GGA-PBEsol gives In4Al2P5Sb (Pm) (-4.5% uniaxial strain along [001], other dimensions held) an average nearest-neighbor distance ⟨dNN⟩ of 2.426 Å, a minimum distance from Sb to its nearest neighbors of 2.586 Å and a longest Sb bond length in the first coordination shell of 2.714 Å.

GGA-PBE gives HfSn3O8 (Pm) (on the lattice of HfTi3O8) an average nearest-neighbor distance ⟨dNN⟩ of 1.981 Å and a mean distance d_avg of the 5 nearest atoms from the Sn site of 2.029 Å.

GGA-PBEsol gives CSi7 (R3) (+1.6% biaxial strain in the (0001) plane, other dimensions held) an average nearest-neighbor distance ⟨dNN⟩ of 2.098 Å, a minimum distance from C to its nearest neighbors of 1.909 Å and a longest C bond length in the first coordination shell of 2.004 Å.

GGA-PBE gives M'-YTaO4 (P2/c) (-2.4% biaxial strain in the (001) plane, other dimensions held) an average nearest-neighbor distance ⟨dNN⟩ of 1.976 Å, a minimum distance from Ta to its nearest neighbors of 1.874 Å and a longest Ta bond length in the first coordination shell of 2.226 Å.

GGA-PBEsol gives Sc2InN3 (C2/m) (+5.4% shear strain between [010] and [001]) an average nearest-neighbor distance ⟨dNN⟩ of 2.216 Å, a minimum distance from Sc to its nearest neighbors of 2.198 Å and a longest Sc bond length in the first coordination shell of 2.321 Å.

r²SCAN predicts that La2WO6 (P212121) (+2% uniaxial strain along [010], other dimensions held) has an average nearest-neighbor distance ⟨dNN⟩ of 2.037 Å, a minimum distance from La to its nearest neighbors of 2.369 Å and a longest La bond length in the first coordination shell of 2.707 Å.

PBE+D3(BJ) gives Al2Se2Te (R3m) (on the lattice of Ga2Se2Te) an average nearest-neighbor distance ⟨dNN⟩ of 2.604 Å and a mean distance d_avg of the 6 nearest atoms from the Al site of 2.667 Å.

GGA-PBE gives an ultrathin sheet of CuPbO2 an average nearest-neighbor distance ⟨dNN⟩ of 2.062 Å, a vertical distance between the top and bottom atoms of 1.623 Å, an a-axis lattice constant of 3.887 Å and a mean distance d_avg of the 4 nearest atoms from the Cu site of 1.973 Å.